DFT results

gas-phase reaction AlH3 → AlH + H2 by transition-state theory on CCSD(T)//PBE0-D3(BJ) (remark: not checked against measurements) -> log10 of the high-pressure rate constant in s⁻¹ (200 °C) -15.5, log10 of the high-pressure rate constant in s⁻¹ (300 °C) -10.3, log10 of the high-pressure rate constant in s⁻¹ (400 °C) -6.6